At the DFT-PBE level, HoCrN3 in C2/c, monoclinic shows a formation energy per atom of -0.8 eV per atom.
According to r2SCAN+U, BaCrO3(TeO3) in P2_1, monoclinic has a formation energy per atom of -1.9 eV per atom.
According to r2SCAN+rVV10, Li2Pd2PtS4 in C2/m, monoclinic has a formation energy per atom of -0.8 eV per atom.
According to r2SCAN+U, FeScO3 in R-3 has a formation energy per atom of -2.8 eV per atom.
According to DFT-HSE06, BiAlIrO6 in P312, trigonal has a formation energy per atom of -1.4 eV per atom.
According to DFT-r2SCAN, MnSc2CrO6 in P2_1/c, monoclinic has a formation energy per atom of -3.0 eV per atom.
According to DFT-HSE06, Mg2VO3 in P-3m1, trigonal has a formation energy per atom of -2.7 eV per atom.
At the r2SCAN+rVV10 level, MnCrTe2Cl in Pnma, orthorhombic shows a formation energy per atom of -0.8 eV per atom.
At the DFT-r2SCAN level, GdPt2Sn in P6_3/mmc, hexagonal shows a formation energy per atom of -1.0 eV per atom.
According to DFT-PBE, RbTbSe2 in R-3m has a formation energy per atom of -1.7 eV per atom.
At the DFT-PBE level, TbNiSi in Pnma, orthorhombic shows a formation energy per atom of -0.8 eV per atom.
At the DFT-r2SCAN level, Gd2OsIn8 in P4/mmm, tetragonal shows a formation energy per atom of -0.4 eV per atom.
According to DFT-r2SCAN, Ca2TiSnO6 in R3 has a formation energy per atom of -2.9 eV per atom.
According to r2SCAN+rVV10, CsPt2ScTe6 in P-31m, trigonal has a formation energy per atom of -0.7 eV per atom.
According to DFT-r2SCAN, YbLuCd2 in Fm-3m, cubic has a formation energy per atom of -0.4 eV per atom.
According to DFT-PBE, NpPdSn in P-62m, hexagonal has a formation energy per atom of -0.3 eV per atom.